| formula | functional | surface energy σ [J m-2] |
|---|---|---|
| CdI2-type hafnium ditelluride(0001) slab | r²SCAN+rVV10 | 0.17 |